Simulation summary

Zn4Zr3Se [I4/mcm, #140], In dopant on a Zn site, 1 out of 16 | PBEsol | substitution energy: 0.4 eV
HgCu2SiSSe3 (0 1 0) surface [Cm, #8], 4.0 Å thin film | HSE06 | mean distance to the nearest neighbour: 2.270 Å | distance between the film's outermost nuclei: 3.793 Å | shortest distance between two atoms: 2.188 Å
Nb2VSe4 [C2/m], (010) surface, 5.2 Å film | LDA (remark: not the ground state) | density of states within about 0.2 eV of the Fermi level: 0.758 states/eV per atom | spin polarisation near the Fermi level: 24.42 % | largest spin moment on one atom: 2.241 μB
La5CoAu2 [Pbam], (100) surface, 13.5 Å film | r2SCAN | density of states within about 0.2 eV of the Fermi level: 0.966 states/eV per atom